formula	symmetry	theory	Fermi-level density of states [per eV per atom]
C6ON2S4F	Cmc21, No. 36	r2SCAN+rVV10	0.23
CaCo4B4	P42/n, No. 86	DFT (r2SCAN)	0.31
Ba2AuGa3Sn4	P-4m2, No. 115	DFT (r2SCAN)	0.30
Ba2PdAu3Sb4	P-4m2, No. 115	r2SCAN+rVV10	0.40
Ti3Ru2Ag	P4/mmm	DFT (r2SCAN)	0.70
Au4Al3Sn	Pmm2, No. 25	DFT (r2SCAN)	0.27
CrCoAlB2	Amm2	DFT (r2SCAN)	0.23
VMnRu2	P4/mmm, No. 123	DFT (r2SCAN)	0.60
Hf2V3Al	R-3m	DFT (r2SCAN)	1.00
Ti4Zn5Ga2	P2/m	DFT (r2SCAN)	0.49
AgTeCl	C2/m, No. 12	r2SCAN+rVV10	0.34
TaNiIrGa	I-4m2	DFT (r2SCAN)	0.10